DFT (r2SCAN) run on (111) PdV2O6 surface in P-1 finished: specific surface energy = 0.56 J/m2
DFT (r2SCAN) run on ZnAl2GeN4 in Pmn21, (010) surface finished: VBM depth below vacuum = 5.47 eV
hybrid DFT (HSE06) run on Cu3Ni4HfV16O48 in C2 (remark: the magnetic order is undecided) finished: max. atomic moment = 1.73 Bohr magnetons, saturation magnetic polarisation J_s = 0.11 T, E(lowest non-FM order) − E(FM) = 0.0 meV per magnetic atom
DFT (r2SCAN) run on Hf2V3Co in R-3m, (10-17) surface, no spin finished: electron work function = 3.74 eV
hybrid DFT (HSE06) run on Y3ScO6 in Ia-3 finished: computed smallest direct band-gap energy E_g,dir = 5.38 eV
DFT (r2SCAN) run on (211) Hf2AlSi2 surface in P4/mbm finished: specific surface energy = 1.38 J/m2
r2SCAN+rVV10 run on ordered CdSe0.75S0.25 in Pmm2 finished: magnetization M = 0.00 μB per atom
r2SCAN+D3 run on BiTeSe4 in P2/m, (20-1) surface finished: specific surface energy = 0.24 J/m2